Computed values

Crystal; Symmetry; Theory; Remark; Formation energy referenced to the R3m phases of YSc₂AlN₄ and YIn₂AlN₄ [meV per atom]
ordered YSc₀.₅In₁.₅AlN₄; Pm; vdW-DF; doubtful: it includes the strain energy of another functional's geometry; 16.08
YScInAlN₄; Pm; vdW-DF; doubtful: it includes the strain energy of another functional's geometry; 24.71